Computed values

Within DFT-r2SCAN, CuIn (I4/m, #87) is found to have a lattice constant a of 9.396 Å and a lattice constant c of 3.458 Å.